Simulation summary

Formula & Case & Method & Remark & Thermodynamic threshold (T = 0 K) [eV] \\
\hline
gas-phase dissociative electron attachment e⁻ + CH2=CMeCOOMe → CH3C(CH2)CO2 + CH3⁻ & parent molecule: methyl methacrylate & B2GP-PLYP-D3(BJ)//ωB97X-D3(BJ) & not checked against measurements & 3.65 \\
gas-phase negative ion formation via e⁻ + IO$_2$ → IO⁻ + O & - & ωB97M-V//ωB97X-D3(BJ) & not checked against measurements & -0.11 \\
dipolar dissociation (DD) channel e⁻ + GeF$_4$(NH$_3$) → F⁻ + [GeF$_3$(NH$_3$)]⁺ + e⁻ (gas phase) & - & B2GP-PLYP-D3(BJ)//ωB97X-D3(BJ) & not checked against measurements & 8.90 \\
gas-phase dissociative ionization e⁻ + CH2(SiMe3)2 → (CH3)2SiCH2Si(CH3)3 + CH3⁺ + 2 e⁻ & parent molecule: bis(trimethylsilyl)methane & CCSD(T)//ωB97X-D3(BJ) & not checked against measurements & 13.73 \\
the gas-phase ion-pair formation e⁻ + ZrF2(OH) → ZrF(OH)⁺ + F⁻ + e⁻ & - & PBE0-D3(BJ)//ωB97X-D3(BJ) & not checked against measurements & 10.24 \\
the gas-phase ion-pair formation e⁻ + RuOF2 → RuOF⁺ + F⁻ + e⁻ & - & CCSD(T)//ωB97X-D3(BJ) & not checked against measurements; some of this molecule's thresholds have a large triples correction & 9.98 \\
gas-phase dissociative ionization e⁻ + NiCpF → NiCp + F⁺ + 2 e⁻ & - & B2GP-PLYP-D3(BJ)//ωB97X-D3(BJ) & not checked against measurements & 22.01 \\
dissociation of an isolated InBr$_3$(C$_2$H$_4$) molecule into InBr$_2$(C$_2$H$_4$) and Br⁻ upon capture of a free electron & - & PBE0-D3(BJ)//ωB97X-D3(BJ) & not checked against measurements & 0.00 \\
gas-phase electron-impact dissociative ionization e + WHF$_5$ → WHF$_4$⁺ + F + 2e & - & PBE0-D3(BJ)//ωB97X-D3(BJ) & not checked against measurements & 13.18 \\
gas-phase dissociative electron attachment e⁻ + Bi(OtBu) → Bi + OtBu⁻ & - & r2SCAN-D4//ωB97X-D3(BJ) & not checked against measurements & 0.52 \\
gas-phase dissociative electron attachment e⁻ + Si(vinyl)Cl2 → Si(vinyl)Cl⁻ + Cl & - & ωB97M-V//ωB97X-D3(BJ) & not checked against measurements & 2.11 \\
gas-phase dissociative ionization e⁻ + Mo(NtBu)Me2 → MoMe2 + NtBu⁺ (rearranged) + 2 e⁻ & - & PBE0-D3(BJ)//ωB97X-D3(BJ) & not checked against measurements & 10.24 \\
dipolar dissociation (DD) channel e⁻ + SeO$_2$Br → Br⁻ + [SeO$_2$]⁺ + e⁻ (gas phase) & - & CCSD(T)//ωB97X-D3(BJ) & not checked against measurements & 8.49 \\
dissociative (e,2e) ionization of gas-phase Y(OH) to OH⁺ and neutral Y & - & ωB97M-V//ωB97X-D3(BJ) & not checked against measurements; an atom's spin-orbit lowering may be too small & 18.55 \\
gas-phase electron-impact dissociative ionization e + BBr$_2$I → BBrI⁺ + Br + 2e & - & B2GP-PLYP-D3(BJ)//ωB97X-D3(BJ) & not checked against measurements & 11.03 \\
the gas-phase dissociative electron attachment e⁻ + PHMe2 → PHMe + CH3⁻ & - & B2GP-PLYP-D3(BJ)//ωB97X-D3(BJ) & not checked against measurements & 3.02 \\
gas-phase dissociative electron attachment e⁻ + ZnMe(iBu) → Zn(iBu)⁻ + CH3 & - & ωB97M-V//ωB97X-D3(BJ) & not checked against measurements & 2.35 \\
Ni(CO)$_2$⁻ + C$_2$H$_4$ channel of dissociative attachment to Ni(C$_2$H$_4$)(CO)$_2$ in the gas phase & - & PBE0-D3(BJ)//ωB97X-D3(BJ) & not checked against measurements; the double hybrid and the other functionals disagree & 0.79 \\
gas-phase dissociative ionization e⁻ + Ru(CNMe) → Ru⁺ + CNMe + 2 e⁻ & CNMe: methyl isocyanide & B2GP-PLYP-D3(BJ)//ωB97X-D3(BJ) & not checked against measurements; an atom's spin-orbit lowering may be too small & 9.15 \\
the gas-phase dissociative ionization e⁻ + RhOI2 → RhOI⁺ + I + 2 e⁻ & - & r2SCAN-D4//ωB97X-D3(BJ) & not checked against measurements; includes a large, rough spin-orbit shift; a ground state's spin is unsure & 11.21 \\
gas-phase ion-pair formation e⁻ + GeF4(NMe3) → GeF3(NMe3)⁺ + F⁻ + e⁻ & - & r2SCAN-D4//ωB97X-D3(BJ) & not checked against measurements & 8.34 \\
the gas-phase dissociative ionization e⁻ + As(O)H2 → AsH2 + O⁺ + 2 e⁻ & - & B2GP-PLYP-D3(BJ)//ωB97X-D3(BJ) & not checked against measurements & 16.81 \\
gas-phase dissociative electron attachment e⁻ + BCl2(OtBu) → BCl(OtBu) + Cl⁻ & - & B2GP-PLYP-D3(BJ)//ωB97X-D3(BJ) & not checked against measurements & 1.49 \\
the gas-phase dissociative electron attachment e⁻ + BCl(OH) → BCl + OH⁻ & - & B2GP-PLYP-D3(BJ)//ωB97X-D3(BJ) & not checked against measurements & 2.96 \\